{"compound": "(110) CsCl-type NiMn surface", "system": "4.1 Å film", "method": "GGA-PBE", "surface energy per unit area [J/m²]": 1.73}
{"compound": "(11-20) rhombohedral Hg2AsI surface", "space_group": "R3m", "system": "9.0 Å film", "method": "MACE-MPA-0 (machine-learned potential)", "surface energy per unit area [J/m²]": 0.04}
{"compound": "(10-10) trigonal Ti3CN2 surface", "space_group": "P-3m1", "system": "7.9 Å film", "method": "optB88-vdW", "remark": "doubtful: it includes the strain energy of another functional's geometry", "surface energy per unit area [J/m²]": 3.29}
{"compound": "(010) orthorhombic VCoSi surface", "space_group": "Pnma", "system": "5.3 Å film", "method": "r²SCAN", "remark": "doubtful: it includes the strain energy of another functional's geometry", "surface energy per unit area [J/m²]": 3.19}
{"compound": "(0001) dhcp gold surface", "system": "16.7 Å film", "method": "rSCAN", "remark": "doubtful: it includes the strain energy of another functional's geometry", "surface energy per unit area [J/m²]": 0.77, "observed": "Au (Fm-3m): mean surface energy 1.41 J/m² (near melting point)"}
{"compound": "Sn4Ge3", "space_group": "C2/m", "system": "(001) surface, 12.3 Å film", "method": "r²SCAN", "remark": "doubtful: it includes the strain energy of another functional's geometry", "surface energy per unit area [J/m²]": 0.24}
{"compound": "cubic cesium tellurium iodide (Cs2TeI6)", "space_group": "Fm-3m", "system": "(111) surface, 20.1 Å film", "method": "r²SCAN", "surface energy per unit area [J/m²]": 0.07}
{"compound": "PbSb2O6-type SrSb2O6", "space_group": "P-31m", "system": "(10-11) surface, 7.0 Å film", "method": "GGA-PBEsol", "surface energy per unit area [J/m²]": 0.88}
{"compound": "BaSrCuO3", "space_group": "Imm2", "system": "(010) surface, 8.0 Å film", "method": "GGA-PBE", "remark": "doubtful: it includes the strain energy of another functional's geometry", "surface energy per unit area [J/m²]": 0.76}
{"compound": "(100) orthorhombic PbSiGe2 surface", "space_group": "Pmn21", "system": "8.4 Å film", "method": "GGA-PBE", "surface energy per unit area [J/m²]": 0.65}
{"compound": "(100) monoclinic ordered PbS0.8Se0.2 surface", "space_group": "C2/m", "system": "18.5 Å film", "method": "PET-MAD-S 1.6 (machine-learned potential)", "surface energy per unit area [J/m²]": 0.40}
{"compound": "(101) tetragonal CaCo2As2 surface", "space_group": "I4/mmm", "system": "7.5 Å film", "method": "SevenNet-l3i5 (machine-learned potential)", "surface energy per unit area [J/m²]": 0.75}
{"compound": "tetragonal sodium carbide (NaC)", "space_group": "I41/acd", "system": "(110) surface, 7.1 Å film", "method": "GGA-PBE", "remark": "doubtful: it includes the strain energy of another functional's geometry", "surface energy per unit area [J/m²]": 0.44}
{"compound": "(0001) C40 tungsten disilicide surface", "system": "8.8 Å film", "method": "RPBE", "remark": "doubtful: it includes the strain energy of another functional's geometry", "surface energy per unit area [J/m²]": 1.80}
{"compound": "(11-20) rhombohedral ScZnInO4 surface", "space_group": "R3m", "system": "6.8 Å film", "method": "GGA-PBEsol", "surface energy per unit area [J/m²]": 1.10}
{"compound": "Al4P2AsSb", "space_group": "R3m", "system": "(11-20) surface, 6.1 Å film", "method": "r²SCAN+D3(BJ)", "remark": "doubtful: it includes the strain energy of another functional's geometry", "surface energy per unit area [J/m²]": 0.97}
{"compound": "(10-11) trigonal CaZn2Sb2 surface", "space_group": "P-3m1", "system": "10.4 Å film", "method": "GGA-PBE", "surface energy per unit area [J/m²]": 0.28}
{"compound": "(11-20) trigonal SnGe2SeTe2 surface", "space_group": "P3m1", "system": "8.4 Å film", "method": "GGA-PBEsol", "surface energy per unit area [J/m²]": 0.30}
{"compound": "PtIrSi2", "space_group": "Pmn21", "system": "(100) surface, 7.1 Å film", "method": "GGA-PBEsol", "surface energy per unit area [J/m²]": 2.19}
{"compound": "(110) monoclinic Nb3Mo4 surface", "space_group": "C2/m", "system": "8.7 Å film", "method": "GGA-PBE", "remark": "doubtful: it includes the strain energy of another functional's geometry", "surface energy per unit area [J/m²]": 2.75}
{"compound": "(110) tetragonal SrPdPtAs2 surface", "space_group": "P4/nmm", "system": "8.9 Å film", "method": "GGA-PBEsol", "surface energy per unit area [J/m²]": 0.84}
{"compound": "(110) tetragonal Al2MnCu surface", "space_group": "P4/mmm", "system": "4.0 Å film", "method": "GGA-PBEsol", "remark": "doubtful: it includes the strain energy of another functional's geometry", "surface energy per unit area [J/m²]": 1.72}
{"compound": "TaRe2", "space_group": "I4/mmm", "system": "(110) surface, 11.1 Å film", "method": "GGA-PBEsol", "surface energy per unit area [J/m²]": 3.02}
{"compound": "Zn2SSe", "space_group": "P3m1", "system": "(11-20) surface, 5.9 Å film", "method": "GGA-PBE", "surface energy per unit area [J/m²]": 0.32}
{"compound": "trigonal platinum ditelluride (PtTe2)", "space_group": "P-3m1", "system": "(10-10) surface, 7.0 Å film", "method": "PET-OMat-S (machine-learned potential)", "surface energy per unit area [J/m²]": 0.40}
{"compound": "(100) monoclinic Pt2Ni3 surface", "space_group": "C2/m", "system": "7.5 Å film", "method": "MEAM (force field)", "surface energy per unit area [J/m²]": 2.02}
{"compound": "gray antimony (Sb)", "system": "(11-20) surface, 8.8 Å film", "method": "PET-OMAD-S (machine-learned potential)", "surface energy per unit area [J/m²]": 0.38}
{"compound": "(11-20) trigonal SnPb3C2Ge2 surface", "space_group": "P3m1", "system": "4.1 Å film", "method": "GGA-PBE", "surface energy per unit area [J/m²]": 0.39}
{"compound": "(001) CrB-type zirconium monosilicide surface", "system": "9.4 Å film", "method": "GGA-PBE", "surface energy per unit area [J/m²]": 1.76}
{"compound": "(110) orthorhombic FePt2Ni surface", "space_group": "Pmmm", "system": "6.5 Å film", "method": "optB88-vdW", "remark": "doubtful: it includes the strain energy of another functional's geometry", "surface energy per unit area [J/m²]": 2.07}
{"compound": "HfTiCSi", "space_group": "Pmc21", "system": "(010) surface, 4.8 Å film", "method": "PET-MAD-S 1.6 (machine-learned potential)", "surface energy per unit area [J/m²]": 2.13}
{"compound": "(111) fcc nickel surface", "system": "10.0 Å film", "method": "GGA-PBEsol", "surface energy per unit area [J/m²]": 2.29, "observed": "Ni (Fm-3m): mean surface energy 1.94 J/m² (at melting point, in vacuum, zero creep)"}